Simulation summary

4H-SiC, substitutional Mg impurity at the Si site (Mg_Si), 4H polytype, charge 0, spin 1, on the quasi-cubic site of Si, about Cs symmetry, nucleus: C with 3 Si at 1.85 to 1.86 Å and 1 Mg at 2.15 Å, with the most spin by HSE06 => principal ¹³C hyperfine coupling constant of smallest magnitude -1.93 MHz, intermediate-magnitude principal value of the ¹³C hyperfine tensor -2.90 MHz, largest-magnitude principal value of the ¹³C hyperfine tensor 68.5 MHz, core spin-polarisation contribution to the ¹³C Fermi contact term -27.6 MHz
cubic diamond (C), substitutional Cu (Cu_C), charge -2, spin 1/2, about Cs symmetry, nucleus: C with 3 C at 1.49 to 1.50 Å and 1 Cu at 1.79 Å, 1.79 Å from the atom with the most spin by HSE06 => principal ¹³C hyperfine coupling constant of smallest magnitude 57.9 MHz, intermediate-magnitude principal value of the ¹³C hyperfine tensor 57.9 MHz, largest-magnitude principal value of the ¹³C hyperfine tensor 161 MHz, core spin-polarisation contribution to the ¹³C Fermi contact term -40.2 MHz